When a free-standing (111) film of 5 cation layers cut from cubic P-43m ZrO2 (at -3% biaxial strain, bare, held to its symmetry) is calculated with r2SCAN+rVV10 (remark: not checked against measurements; keeps its phase only while its symmetry is held), the spacing between cation layers 1 and 2 (counted from the polarization's positive face) is 3.075 Å, the spacing between cation layers 2 and 3 (counted from the polarization's positive face) is 3.076 Å, the spacing between cation layers 3 and 4 (counted from the polarization's positive face) is 3.071 Å and the spacing between cation layers 4 and 5 (counted from the polarization's positive face) is 3.010 Å.

When a free-standing (100) slab of tetragonal (P42/nmc) Hf0.5Zr0.5O2 with 8 cation layers (indexed using lattice parameters 3.6, 3.6 and 5.2 Å, Hf planes alternating with Zr planes, 3 O-to-NH exchange(s) per 37 Å² on each of the two surfaces) is calculated with r2SCAN+rVV10 (remark: not checked against measurements; it may have no barrier to the lower form; only metastable), the spacing between cation layers 1 and 2 (counted from the surface, mean of both faces) is 1.524 Å, the spacing between cation layers 2 and 3 (counted from the surface, mean of both faces) is 1.883 Å, the spacing between cation layers 3 and 4 (counted from the surface, mean of both faces) is 1.797 Å and the spacing between cation layers 4 and 5 (counted from the surface, mean of both faces) is 1.785 Å.

When an isolated slab with 5 metal-atom layers built from bulk ferroelectric Pca21 HfO2 in the (111) orientation (polar axis along c, under -3% biaxial strain, 1 OH⁻ adsorbed on the positive surface and 1 H⁺ on the negative surface per 42 Å² cell) is calculated with r2SCAN+rVV10 (remark: not checked against measurements), the spacing between cation layers 1 and 2 (counted from the polarization's positive face) is 3.016 Å, the spacing between cation layers 2 and 3 (counted from the polarization's positive face) is 3.005 Å, the spacing between cation layers 3 and 4 (counted from the polarization's positive face) is 3.018 Å and the spacing between cation layers 4 and 5 (counted from the polarization's positive face) is 3.007 Å.